Computed values

compound & space group & case & functional & remark & result \\
\hline
CdPO₃ & R3, #146 & - & PBE+D3 & - & cell volume per atom 15.9 Å³ per atom \\
T2-V₅B₂Si & - & Nb_V defect (14-fold site), 10% Nb doping & DFT (PBEsol) & - & near-Fermi-level density of states (DOS, window half-width ≈ 0.4 eV) 0.499 states/eV per atom \\
1H-CaAlSi & - & - & DFT (PBEsol) & - & near-Fermi-level density of states (DOS, window half-width ≈ 0.2 eV) 0.354 states/eV per atom; Fermi-surface average of v_F 6.491 10⁵ m/s \\
Pb₂SeTe & R3̄m, #166 & Te_Se× defect, 28-atom cell, chemical potentials of the pure elements & DFT-LDA & doubtful & E_form 0.39 eV \\
InGaSeTe & P6̄m2, #187 & Ge_Ga defect, biaxially strained by -0.5% in the ordered crystal's own (0001) plane, 1 out of 8 & PBE+D3(BJ) & - & substitutional energy 1.25 eV \\
RuGe₂ & - & slab model of the (111) surface, thickness ≈ 14 Å, Si substituted for the outermost Ge & DFT (PBEsol) & - & near-Fermi-level density of states (DOS, window half-width ≈ 0.2 eV) 0.682 states/eV per atom \\
antifluorite potassium monoxide(110) surface & - & t_film = 4.5 Å & hybrid DFT (HSE06) & - & theoretical energy gap 1.71 eV \\
Cd₅ZnS₂Se₄ & P3m1, #156 & Se_S× defect (site 2 of 2), 36-atom simulation cell & PBE0@PBE & doubtful & theoretical ε(lowest unoccupied) − ε(highest occupied) 2.235 eV \\